DFT results

At the ωB97X-D3(BJ) level, gaseous RuH2Cl⁻ (triplet, anion of: chlorodihydridoruthenium) shows a Ru-H distance (center to ligand) of 1.608 Å, a Ru-Cl distance of 2.382 Å, a smallest Cl-Ru-H angle of 142 degrees, a largest Cl-Ru-H angle of 143 degrees and a H-Ru-H angle of 74 degrees.
According to ωB97X-D3(BJ), gaseous RuH3⁻ (singlet, anion of: ruthenium trihydride) (remark: a ground state's spin is unsure) has a Ru-H distance (center to ligand) of 1.613 Å and a H-Ru-H angle of 102 degrees.
At the ωB97X-D3(BJ) level, gaseous RuH(CO)⁻ (triplet, anion of: carbonylhydridoruthenium) (remark: a ground state's spin is unsure) shows a Ru-H distance of 1.770 Å, a Ru-C distance of 1.836 Å and a C-Ru-H angle of 180 degrees.
At the ωB97X-D3(BJ) level, gaseous RuH(PF3)4⁺ (singlet, cation of: hydridotetrakis(trifluorophosphine)ruthenium) shows a Ru-H distance of 1.542 Å, a shortest Ru-P distance (center to ligand) of 2.262 Å, a longest Ru-P distance (center to ligand) of 2.275 Å, a smallest H-Ru-P angle of 83 degrees, a largest H-Ru-P angle of 87 degrees and a smallest P-Ru-P angle of 89 degrees.
According to ωB97X-D3(BJ), the gas-phase ligand exchange Ru(EtCp)(dmpd) + AlH3 → RuH(EtCp) + AlH2(dmpd) (dmpd: 2,4-dimethylpentadienyl) has a Ru-H distance (new bond in the first product) of 1.66 Å, a Ru-H Mayer bond order (new bond in the first product) of 0.91, a Hirshfeld charge on the Ru in the first product of 0.29 e, a Al-C distance (new bond in the second product) of 2.00 Å, a Al-C Mayer bond order (new bond in the second product) of 1.53 and a Hirshfeld charge on the Al in the second product of 0.34 e.
According to ωB97X-D3(BJ), gaseous RuH(CO)2⁻ (singlet, anion of: dicarbonylhydridoruthenium) has a Ru-H distance of 1.769 Å, a shortest Ru-C distance (center to ligand) of 1.765 Å, a longest Ru-C distance (center to ligand) of 1.838 Å, a C-Ru-C angle of 87 degrees, a smallest C-Ru-H angle of 102 degrees and a largest C-Ru-H angle of 172 degrees.
According to ωB97X-D3(BJ), gaseous RuH(CO)4 (name: tetracarbonylhydridoruthenium) has a Ru-H distance of 1.632 Å, a shortest Ru-C distance (center to ligand) of 1.905 Å, a longest Ru-C distance (center to ligand) of 1.979 Å, a smallest C-Ru-C angle of 97 degrees, a largest C-Ru-C angle of 158 degrees and a smallest C-Ru-H angle of 82 degrees.
At the ωB97X-D3(BJ) level, gaseous RuH2⁻ (quartet, anion of: ruthenium dihydride) shows a Ru-H distance (center to ligand) of 1.786 Å and a H-Ru-H angle of 177 degrees.
According to ωB97X-D3(BJ), the gas-phase ligand exchange Ru(EtCp)(dmpd) + AlH3 → RuH(dmpd) + AlH2(EtCp) (dmpd: 2,4-dimethylpentadienyl) has a Ru-H distance (new bond in the first product) of 1.64 Å, a Ru-H Mayer bond order (new bond in the first product) of 0.88, a Hirshfeld charge on the Ru in the first product of 0.33 e, a Al-C distance (new bond in the second product) of 2.22 Å, a Al-C Mayer bond order (new bond in the second product) of 1.87 and a Hirshfeld charge on the Al in the second product of 0.39 e.